Computed values

B4 ZnO, Cu_Zn–Mg_Zn complex, charge 0, spin 1/2, about C1 symmetry, nucleus: Cu with 4 O at 1.89 to 2.04 Å, part of the defect and with the most spin / PBEsol on HSE06 geometries (remark: transition-metal guests' couplings missed their lab check; the orbital term is left out, and may be large) / axial hyperfine parameter b of copper-63 (A∥ = a_iso + 2b) 187 MHz